First-principles data

With DD-PBE0 on HSE06 geometries, we obtain for a calcium substitutional on aluminum next to a silicon substitutional on aluminum in sapphire (Al₂O₃) (charge -1, spin 1/2, about C1 symmetry, nucleus: Al with 6 O at 1.83 to 2.02 Å, 3.43 Å from the atom with the most spin) (remark: this charge is never the stable one) a ²⁷Al quadrupolar coupling constant of 2.94 MHz and a N↑ − N↓ in the atom's Voronoi cell of 0.007 electrons.

With DD-PBE0 on HSE06 geometries, we obtain for a hafnium substitutional on aluminum next to interstitial nitrogen in wurtzite AlN (charge +1, spin 1/2, about C1 symmetry, nucleus: Al with 4 N at 1.80 to 1.86 Å, 1.8 Å from the atom with the most spin) a ²⁷Al quadrupolar coupling constant of 5.92 MHz and a N↑ − N↓ in the atom's Voronoi cell of 0.008 electrons.